Calculated properties

1. RhAsF in P3m1, P = 2 GPa: vdW-DF-cx mean density of states in a window of roughly ±0.2 eV centred on EF 0.843 states/eV per atom, mean Fermi speed 2.421 10⁵ m/s
2. hcp Al in P63/mmc: GGA-PBEsol mean density of states in a window of roughly ±0.2 eV centred on EF 0.424 states/eV per atom, mean Fermi speed 14.65 10⁵ m/s, isotropic shear modulus μ (Hill approximation) 22.72 GPa, aggregate Young's modulus Y (VRH) 62.23 GPa, C11 121.8 GPa, C12 61.18 GPa [measured: Al (Fm-3m): Young's modulus 70 GPa (thin rod); Al (fcc, Fm-3m): shear modulus 27 GPa]
3. CsCl-type CoAl, P = 20 GPa: AM05 mean density of states in a window of roughly ±0.2 eV centred on EF 0.368 states/eV per atom, mean Fermi speed 3.501 10⁵ m/s
4. ZrNbHf₂Si₄ in Pmmm: DFT-LDA mean density of states in a window of roughly ±0.2 eV centred on EF 0.502 states/eV per atom
5. Ti₄CN₃ in Pm3̄m, P = 2.5 GPa: GGA-PBE mean density of states in a window of roughly ±0.2 eV centred on EF 0.363 states/eV per atom
6. TaNb₂W₄Al in P4/mmm, +2.4% equibiaxial strain in (110): GGA-PBE mean density of states in a window of roughly ±0.2 eV centred on EF 0.936 states/eV per atom, elastic strain energy 16.43 meV per atom, mean in-plane normal stress in the tension-positive convention 6.207 GPa
7. ZnZrH₆ in R3̄m: GGA-PBEsol (remark: doubtful) mean density of states in a window of roughly ±0.2 eV centred on EF 0.085 states/eV per atom
8. PtNi3GeSi3 in Pm, +2% biaxial strain in the (010) plane: GGA-PBEsol mean density of states in a window of roughly ±0.2 eV centred on EF 0.337 states/eV per atom